Computed values

crystal, space group, functional, volume per atom [A^3/atom]
KGeOsO5, "C2/c, #15", r2SCAN, 13
Si2H5Cl2, "P1, #1", r²SCAN+D4, 18
Ca3SbCl3, "Pm-3m, #221", r²SCAN+rVV10, 30
ordered Cs0.5Rb1.5O, "R-3m, #166", r2SCAN, 33